{"compound": "Co2TaGe", "space_group": "I4/mmm", "method": "r2SCAN", "maximum local moment m_max [Bohr magnetons]": 1.15, "μ_0M_s [T]": 0.00, "spin polarization ratio at the Fermi energy (absolute value) [%]": 0.00, "energy of the lowest non-ferromagnetic order relative to the ferromagnetic state [meV per magnetic atom]": -8}
{"compound": "Lu₁₅Co₁₆Ni₁₇", "space_group": "F4̄3m", "method": "r2SCAN", "maximum local moment m_max [Bohr magnetons]": 1.49, "μ_0M_s [T]": 0.36, "spin polarization ratio at the Fermi energy (absolute value) [%]": 55, "energy of the lowest non-ferromagnetic order relative to the ferromagnetic state [meV per magnetic atom]": 8}
{"compound": "MnAl₄Cr₃O₁₂", "space_group": "P1̄", "method": "r2SCAN+U", "maximum local moment m_max [Bohr magnetons]": 3.30, "μ_0M_s [T]": 0.00, "energy of the lowest non-ferromagnetic order relative to the ferromagnetic state [meV per magnetic atom]": -63}
{"compound": "TaWCoTl", "space_group": "I4/mmm", "method": "r2SCAN", "maximum local moment m_max [Bohr magnetons]": 1.04, "μ_0M_s [T]": 0.00, "spin polarization ratio at the Fermi energy (absolute value) [%]": 0.00, "energy of the lowest non-ferromagnetic order relative to the ferromagnetic state [meV per magnetic atom]": -7}
{"compound": "CaY₇Mn₇ThO₂₄", "space_group": "P1", "method": "r2SCANh", "maximum local moment m_max [Bohr magnetons]": 3.32, "μ_0M_s [T]": 0.70}
{"compound": "Ti₂V₃CrB₂C₄", "space_group": "Amm2", "method": "r2SCAN", "remark": "the magnetic order is undecided", "maximum local moment m_max [Bohr magnetons]": 0.25, "energy of the lowest non-ferromagnetic order relative to the ferromagnetic state [meV per magnetic atom]": -1}
{"compound": "CrFePt₂", "space_group": "I4/mmm", "method": "r2SCAN", "maximum local moment m_max [Bohr magnetons]": 3.33, "μ_0M_s [T]": 0.06, "spin polarization ratio at the Fermi energy (absolute value) [%]": 67, "energy of the lowest non-ferromagnetic order relative to the ferromagnetic state [meV per magnetic atom]": -275}
{"compound": "Fe8Ga", "space_group": "C2/m", "method": "r2SCAN", "maximum local moment m_max [Bohr magnetons]": 2.77, "μ_0M_s [T]": 2.25, "spin polarization ratio at the Fermi energy (absolute value) [%]": 20, "energy of the lowest non-ferromagnetic order relative to the ferromagnetic state [meV per magnetic atom]": 91}
{"compound": "GdNb₂O₆", "space_group": "P1̄", "method": "r2SCAN+rVV10", "maximum local moment m_max [Bohr magnetons]": 6.86, "μ_0M_s [T]": 0.00}
{"compound": "MnFe₆Al", "space_group": "Cmmm", "method": "r2SCAN", "maximum local moment m_max [Bohr magnetons]": 3.77, "μ_0M_s [T]": 1.23, "spin polarization ratio at the Fermi energy (absolute value) [%]": 66, "energy of the lowest non-ferromagnetic order relative to the ferromagnetic state [meV per magnetic atom]": -32}
{"compound": "GdBi₇MnGe₇Te₂₀", "space_group": "Cm", "method": "r2SCAN+rVV10", "remark": "the magnetic order is undecided", "maximum local moment m_max [Bohr magnetons]": 7.08}
{"compound": "Zr₂VAl₃", "space_group": "R3̄m", "method": "PBEsol", "maximum local moment m_max [Bohr magnetons]": 1.20, "μ_0M_s [T]": 0.00, "spin polarization ratio at the Fermi energy (absolute value) [%]": 0.00, "energy of the lowest non-ferromagnetic order relative to the ferromagnetic state [meV per magnetic atom]": -49}
{"compound": "ThCo2AsN", "space_group": "Cmcm", "method": "r2SCAN", "maximum local moment m_max [Bohr magnetons]": 1.36, "μ_0M_s [T]": 0.00, "spin polarization ratio at the Fermi energy (absolute value) [%]": 0.00, "energy of the lowest non-ferromagnetic order relative to the ferromagnetic state [meV per magnetic atom]": -72.2}
{"compound": "La₃Sc₂Sn₃", "space_group": "P6₃/mcm", "method": "r2SCAN+rVV10", "maximum local moment m_max [Bohr magnetons]": 0.41, "μ_0M_s [T]": 0.14, "spin polarization ratio at the Fermi energy (absolute value) [%]": 46}
{"compound": "CoGeTeO6", "space_group": "Cmm2", "method": "r2SCAN+U", "maximum local moment m_max [Bohr magnetons]": 2.59, "μ_0M_s [T]": 0.00, "energy of the lowest non-ferromagnetic order relative to the ferromagnetic state [meV per magnetic atom]": -5.1}
{"compound": "TiNbO₄", "space_group": "Pc", "method": "SCAN", "maximum local moment m_max [Bohr magnetons]": 0.37, "μ_0M_s [T]": 0.19, "spin polarization ratio at the Fermi energy (absolute value) [%]": 100, "energy of the lowest non-ferromagnetic order relative to the ferromagnetic state [meV per magnetic atom]": 10}